Calculated properties

RPBE-D3//r²SCAN+rVV10 run on Hf(NMe2)4 adsorbed on hydroxylated monoclinic HfO2(-111), with 2.3 terminal OH, 2.3 bridging OH and 2.3 H2O per nm², coverage 0.76 per nm², reacted: split into HfC6H19N3 (with H from the surface, on Hf and O) and C2H7N (with H from the surface, unbound), 1 Hf-N bond opened (remark: not checked against measurements; other products may be lower) finished: adsorption energy with surface reaction, referenced to the gas-phase molecule (exothermic negative) = -3.38 eV
B2GP-PLYP-D3(BJ)//ωB97X-D3(BJ) run on reaction RuF2(CO)(g) → RuF2(g) + CO(g) (remark: not checked against measurements) finished: D_0 = 1.05 eV
r²SCAN on HSE06 geometries run on alpha-Al2O3 (R-3c), Fe interstitial, charge 0, spin 1, about S6 symmetry, nucleus: Fe with 2 Al at 2.13 Å and 6 O at 2.13 Å, part of the defect and with the most spin finished: atomic spin population (Voronoi partitioning) = 1.918 electrons
scalar-relativistic r²SCAN run on pair of neutral Cu and Rh atoms in vacuum, lowest-energy state found, μ > 0 for Rh(δ+) polarity finished: dipole at 0.7 Å internuclear separation = 4.11 D, dipole at 0.8 Å internuclear separation = 4.15 D, dipole at 0.9 Å internuclear separation = 3.96 D, dipole at 1 Å internuclear separation = 3.60 D, dipole at 1.1 Å internuclear separation = 3.14 D, dipole at 1.2 Å internuclear separation = 2.70 D
ωB97M-V/SMD//B3LYP-D4 with 12 explicit outer waters run on formation of [Hf(H2PO2)(OH)3(H2O)2] from [Hf(OH)4(H2O)2], H2PO2⁻ and H⁺ in aqueous solution with release of H2O, ligand, in any protonation state: hypophosphite (remark: not checked against measurements, and ωB97M-V/SMD's mean absolute error on binding constants is 1.8 log units) finished: logarithm of the equilibrium constant (log_10 K) at 25 °C = 7.9, standard free energy of reaction (ΔG°_r, 25 °C) = -45.3 kJ mol⁻¹
CCSD(T)//ωB97X-D3(BJ) run on gas-phase dissociation i-C4H10 → tBu + H, parent molecule: isobutane (remark: not checked against measurements) finished: D_0 = 4.10 eV
transition-state theory on r²SCAN+rVV10 (no better than guessing on published processes) run on bare W(110) versus amorphous Si3N4 with surface densities of 4.3 nm⁻² NH2 and 4.3 nm⁻² NH, initial uptake of HfCl4 after the inhibitor 1,2,4-triazole (100 Pa; a layer with a one-molecule gap in each cell wherever it stays), precursor supplied at 10 Pa (remark: this method missed its lab check on sticking probabilities; first steps on ideal surfaces, not a film's selectivity; one patch of a glass that a learned potential made; the slab has a lower form; this approach missed its lab check on selectivity; uptake on Si3N4 may be too high; uptake on W(110) may be too high) finished: log10(R_W(110)/R_Si3N4) for uptake at 150 °C = 0.0, log10(R_W(110)/R_Si3N4) for uptake at 250 °C = 0.0, log10(R_W(110)/R_Si3N4) for uptake at 350 °C = 0.0
HISS run on interstitial H in amorphous In2O3, 180-atom sample no. 2, Fermi level at the conduction band minimum, against ½H2 (remark: a learned potential made the glass; not checked against measurements; includes a lasting rearrangement of the glass) finished: defect formation energy at the lowest-energy site (q = -1, OH beside two trapped electrons) = 0.62 eV